{"formula": "CrTi3C2N2", "sg": "P-6m2", "xc": "r2SCAN", "ΔHf [eV atom⁻¹]": -0.73}
{"formula": "IrPTe", "sg": "No. 31", "xc": "RPA@r²SCAN", "ΔHf [eV atom⁻¹]": -0.51}
{"formula": "Pd₃Ir₃ScY₅", "sg": "No. 44", "xc": "MACE-MPA-0 (machine-learned potential)", "ΔHf [eV atom⁻¹]": -0.88}
{"formula": "Ni₁₂Ti₂Si₇", "sg": "No. 147", "xc": "r2SCAN", "ΔHf [eV atom⁻¹]": -0.58}
{"formula": "Ba₃Ge₄", "sg": "No. 71", "xc": "MACE-MPA-0 (machine-learned potential)", "ΔHf [eV atom⁻¹]": -0.56}
{"formula": "GaSr₃", "sg": "No. 123", "xc": "vdW-DF3-opt2", "remark": "doubtful: it includes the strain energy of another functional's geometry", "ΔHf [eV atom⁻¹]": -0.21}
{"formula": "GaRuLa₃", "sg": "No. 69", "xc": "r2SCAN", "ΔHf [eV atom⁻¹]": -0.45}
{"formula": "Ta5C3Sb2", "sg": "R-3m", "xc": "HSE06", "ΔHf [eV atom⁻¹]": -0.44}